Calculated properties

Calculations on an O atom (in MoO2; bonded to Mo, and to Ir of the surface) of the adsorbed product of the step MoO2Cl* → MoO2* + Cl* (earlier: MoO2Cl2 dissociates at its bond to Cl) on uncovered (111) face of iridium (coverage 0.98 per nm²) with PBEsol ΔSCF on r2SCAN+rVV10 geometries (remark: its lab check passed, but had no case like this; the product may have lower forms) yield a core-level O 1s binding energy (from the Fermi level, calibrated to one measured line) of 529.77 eV.

Calculations on a surface O atom (bonded to 5 Al; 2.1 Å below the adsorbate-free surface's top heavy atom) beside the adsorbed product of the step Hf(NEtMe)4 → Hf(NEtMe)3* + NEtMe* on bare α-Al2O3(0001) (coverage 0.73 per nm²) with HSE06 ΔSCF on r2SCAN+rVV10 geometries (remark: its lab check passed, but had no case like this; the product may have lower forms) yield a core-level O 1s binding energy (from the vacuum level of the adsorbate-free surface, calibrated to one measured line) of 535.73 eV and a core-level O 1s binding-energy shift (relative to the substrate's own line) of 0.49 eV.

Calculations on a surface O atom (bonded to Si, and to Mo of the adsorbate; 0.3 Å below the adsorbate-free surface's top heavy atom) beside the adsorbed product of the step O-MoCl4* + BEt3 → O-MoEtCl3* + BEt2Cl (earlier: MoCl5 binds at O-H and loses Cl as HCl) on α-cristobalite SiO2(101) with 4.9 single silanols per nm² (coverage 0.61 per nm²) with HSE06 ΔSCF on r2SCAN+rVV10 geometries (remark: its lab check passed, but had no case like this; the product may have lower forms) yield a core-level O 1s binding energy (from the vacuum level of the adsorbate-free surface, calibrated to one measured line) of 538.10 eV and a core-level O 1s binding-energy shift (relative to the substrate's own line) of 0.15 eV.

With r2SCAN ΔSCF on r2SCAN+rVV10 geometries, we obtain for an O atom (bonded to H and C, and to Co of the surface) of intact adsorbed iPrOH on uncovered (0001) face of cobalt (coverage 1.19 per nm²) (remark: the hole is probably overscreened in this small cell) a core-level O 1s binding energy (from the Fermi level, calibrated to one measured line) of 532.55 eV.

Calculations on an O atom (in C8H10O2Ru; bonded to C, and to Mo of the surface) of reacted tricarbonyl(2,3-dimethylbutadiene)ruthenium (split into C8H10O2Ru (on Mo) and CO (on Mo)) on uncovered (110) face of molybdenum (coverage 0.89 per nm²) with r2SCAN ΔSCF on r2SCAN+rVV10 geometries (remark: its lab check passed, but had no case like this; other products may be lower) yield a core-level O 1s binding energy (from the Fermi level, calibrated to one measured line) of 530.74 eV.

With r2SCAN ΔSCF on r2SCAN+rVV10 geometries, we obtain for a surface O atom (bonded to 2 Hf, and to C of the adsorbate; 0.5 Å below the adsorbate-free surface's top heavy atom) beside intact adsorbed hexafluoroacetylacetone (enol) on hydroxylated monoclinic HfO2(-111) surface (2.3 terminal OH/nm², 2.3 bridging OH/nm²) (coverage 0.76 per nm²) (remark: its lab check passed, but had no case like this; at best metastable, as a reacted form is lower; a bond of the surface opens) a core-level O 1s binding energy (from the vacuum level of the adsorbate-free surface, calibrated to one measured line) of 537.06 eV, a core-level O 1s binding-energy shift (relative to the substrate's own line) of 1.85 eV, an initial-state part of the O 1s shift (relative to the substrate's own line) of 1.09 eV and a final-state (screening) part of the O 1s shift (relative to the substrate's own line) of 0.76 eV.

With r2SCAN ΔSCF on r2SCAN+rVV10 geometries, we obtain for an O atom (in ClMoO2; bonded to Mo, and to Ti of the surface) of the adsorbed product of the step MoO2Cl2 → MoO2Cl* + Cl* on bare anatase-phase TiO2 (101) substrate (coverage 0.86 per nm²) (remark: its lab check passed, but had no case like this; the product may have lower forms) a core-level O 1s binding energy (from the vacuum level of the adsorbate-free surface, calibrated to one measured line) of 536.51 eV, a core-level O 1s binding-energy shift (relative to the substrate's own line) of 0.92 eV, an initial-state part of the O 1s shift (relative to the substrate's own line) of 0.64 eV and a final-state (screening) part of the O 1s shift (relative to the substrate's own line) of 0.28 eV.

Calculations on a surface O atom (bonded to H and Si, and to B of the adsorbate; level with the adsorbate-free surface's top heavy atom) beside intact adsorbed BH3 on Si(100)-(2×1) with every dimer capped by one OH and one H, the OH groups aligned on one side of the row (coverage 0.85 per nm²) with PBEsol ΔSCF on r2SCAN+rVV10 geometries (remark: its lab check passed, but had no case like this) yield a core-level O 1s binding energy (from the vacuum level of the adsorbate-free surface, calibrated to one measured line) of 537.99 eV.

With PBEsol ΔSCF on r2SCAN+rVV10 geometries, we obtain for a surface O atom (bonded to H and 2 La, and to Hf of the adsorbate; 0.1 Å above the adsorbate-free surface's top heavy atom) beside the adsorbed product of the step O-H* + Hf(NMe2)4 → O-Hf(NMe2)3* + HNMe2 on hydroxylated hexagonal La2O3(0001) surface at a coverage of 10.0 OH nm⁻² (coverage 0.83 per nm²) (remark: its lab check passed, but had no case like this; one of several forms of this termination; the surface is metastable, as it has a lower form; the product may have lower forms; a little less sure, as it converged slowly) a core-level O 1s binding energy (from the vacuum level of the adsorbate-free surface, calibrated to one measured line) of 534.82 eV.

Calculations on an O atom (bonded to H and C, and to Ti of the surface) of intact adsorbed CF3COOH on TiN(100) (clean surface) (coverage 0.86 per nm²) with PBEsol ΔSCF on r2SCAN+rVV10 geometries (remark: its lab check passed, but had no case like this; at best metastable, as a reacted form is lower) yield a core-level O 1s binding energy (from the Fermi level, calibrated to one measured line) of 533.61 eV.

Calculations on the mean line of the regular O atoms inside the amorphous SiO2 in a stack of SiO2 on diamond(111) with HSE06 ΔSCF (remark: one small model of the interface) yield a core-level O 1s binding energy (from the valence band maximum of diamond, calibrated to one measured line) of 532.00 eV.

Calculations on an O atom (bonded to C; one of 2 alike) of intact adsorbed CoCp(CO)2 on uncovered (111) face of copper (coverage 1.14 per nm²) with PBEsol ΔSCF on r2SCAN+rVV10 geometries (remark: its lab check passed, but had no case like this) yield a core-level O 1s binding energy (from the Fermi level, calibrated to one measured line) of 531.75 eV.

With HSE06 ΔSCF on r2SCAN+rVV10 geometries, we obtain for an O atom (in O2; bonded to O, and to As of the surface) of reacted O3 (split into O2 (on As and Ga) and O (on Ga)) on GaAs(110) (clean surface) (coverage 0.74 per nm²) (remark: its lab check passed, but had no case like this; other products may be lower; less sure, as electrons probably drifted into a level that the hole pulls down) a core-level O 1s binding energy (from the vacuum level of the adsorbate-free surface, calibrated to one measured line) of 536.81 eV.

Calculations on a surface O atom (bonded to H and Ga; accepting 2 H bonds from O; 0.6 Å below the surface's top heavy atom; one of 2 alike) of hydroxyl-covered β-Ga2O3(010) slab with 5.8 terminal and 5.8 bridging OH per nm² of surface with HSE06 ΔSCF on r2SCAN+rVV10 geometries (remark: its lab check passed, but had no case like this) yield a core-level O 1s binding energy (from the vacuum level, calibrated to one measured line) of 536.89 eV and a core-level O 1s binding-energy shift (relative to the substrate's own line) of 1.13 eV.

Calculations on an O atom (bonded to H and C) of gaseous 1-methoxy-2-methyl-2-propanol (Hmmp) (isolated molecule) with HSE06 ΔSCF on r2SCAN+rVV10 geometries yield a core-level O 1s binding energy (from the vacuum level, calibrated to one measured line) of 538.04 eV and a core-level O 1s binding-energy shift (relative to O bonded to 2 H in gaseous H2O) of -1.86 eV.

Calculations on a surface O atom (bonded to 3 Ru, and to Ru of the adsorbate; 0.2 Å above the adsorbate-free surface's top heavy atom) beside the adsorbed product of the step RuCp2 → Ru(C5H5)* + C5H5* on Ru(0001), with a quarter layer of O in hcp hollows (2×2) (coverage 0.99 per nm²) with RPBE ΔSCF on r2SCAN+rVV10 geometries (remark: its lab check passed, but had no case like this; the product may have lower forms) yield a core-level O 1s binding energy (from the Fermi level, calibrated to one measured line) of 530.99 eV.

Calculations on an O atom (bonded to 1 Si at 1.65 Å and 3 Mo at 2.17 to 2.44 Å; 1.5 Å into the amorphous SiO2 from the electrode's outer plane) in a stack of amorphous SiO2 between Mo(110) electrodes with 1.8 more O per nm² with r2SCAN ΔSCF (remark: atoms' shifts narrowly missed their lab check; one small model of the interface; the stack has a lower, rebuilt form; the oxide's binding energies are probably too high) yield a core-level O 1s binding energy (from the Fermi level, calibrated to one measured line) of 531.65 eV.

Calculations on a surface O atom (bonded to 3 Zn, and to Ga of the adsorbate; level with the adsorbate-free surface's top heavy atom) beside the adsorbed product of the step O-H* + GaEt3 → O-GaEt2* + C2H6 on hydroxylated (0001) surface of wurtzite ZnO with 5.6 bridging OH groups per nm² (coverage 0.92 per nm²) with HSE06 ΔSCF on r2SCAN+rVV10 geometries (remark: its lab check passed, but had no case like this; the slab has an unscreened polarization field; the slab's own field lowers the top's lines by roughly 0.2 eV against the substrate's; the product may have lower forms) yield a core-level O 1s binding energy (from the vacuum level of the adsorbate-free surface, calibrated to one measured line) of 532.41 eV and a core-level O 1s binding-energy shift (relative to the substrate's own line) of -0.71 eV.

With PBEsol ΔSCF on r2SCAN+rVV10 geometries, we obtain for a surface O atom (bonded to H and Si, and to Zr of the adsorbate; donating an H bond to O; level with the adsorbate-free surface's top heavy atom; one of 2 alike) beside reacted Zr(NMe2)4 (turned into C8H26N4Zr (with H2 from the slab, on O)) on 4H-SiC(0001) with each outermost Si capped by one OH (coverage 1.02 per nm²) (remark: its lab check passed, but had no case like this; an idealized termination; other products may be lower) a core-level O 1s binding energy (from the vacuum level of the adsorbate-free surface, calibrated to one measured line) of 536.92 eV.

Calculations on a surface O atom (bonded to Ga and In, and to Al of the adsorbate; 0.2 Å below the adsorbate-free surface's top heavy atom) beside reacted AlMe3 (split into C2H6Al (on O and Zn) and CH3 (on In)) on bare amorphous InGaZnO4 (coverage 0.86 per nm²) with r2SCAN ΔSCF on r2SCAN+rVV10 geometries (remark: its lab check passed, but had no case like this; one small patch, and a learned potential made the glass; other products may be lower) yield a core-level O 1s binding energy (from the vacuum level of the adsorbate-free surface, calibrated to one measured line) of 536.74 eV, a core-level O 1s binding-energy shift (relative to the substrate's own line) of 0.70 eV, an initial-state part of the O 1s shift (relative to the substrate's own line) of 0.23 eV and a final-state (screening) part of the O 1s shift (relative to the substrate's own line) of 0.47 eV.

Calculations on an O atom (bonded to 1 Hf at 2.04 Å and 3 Ti at 2.13 to 2.14 Å; 1.2 Å outside the electrode's outer plane that the polarization points towards) in a stack of orthorhombic Hf0.5Zr0.5O2 between TiN(111) electrodes with 5.6 more O per nm² with LAK ΔSCF on r2SCAN geometries (remark: atoms' shifts narrowly missed their lab check; one small model of the interface; the oxide has a head-to-head domain wall; the oxide's binding energies are probably too high) yield a core-level O 1s binding energy (from the Fermi level, calibrated to one measured line) of 531.41 eV.

Calculations on an O atom (bonded to H and C) of gaseous tert-butanol (tBuOH) (isolated molecule) with r2SCAN ΔSCF on r2SCAN+rVV10 geometries yield a core-level O 1s binding energy (from the vacuum level, calibrated to one measured line) of 538.28 eV, a core-level O 1s binding-energy shift (relative to O bonded to 2 H in gaseous H2O) of -1.62 eV, an initial-state part of the O 1s shift (relative to O bonded to 2 H in gaseous H2O) of -0.33 eV and a final-state (screening) part of the O 1s shift (relative to O bonded to 2 H in gaseous H2O) of -1.29 eV.

With r2SCAN ΔSCF on r2SCAN+rVV10 geometries, we obtain for fluorinated MgO(111), with 13.1 bridging F per nm² (remark: its lab check passed, but had no case like this) a core-level O 1s binding energy (interior line, about 3 Å deep, from the vacuum level, calibrated to one measured line) of 536.69 eV.

With PBEsol ΔSCF on r2SCAN+rVV10 geometries, we obtain for a surface O atom (bonded to 3 In; 0.5 Å below the surface's top heavy atom; one of 6 alike) of bare bixbyite In2O3(111) a core-level O 1s binding energy (from the vacuum level, calibrated to one measured line) of 535.14 eV and a core-level O 1s binding-energy shift (relative to the substrate's own line) of 0.03 eV.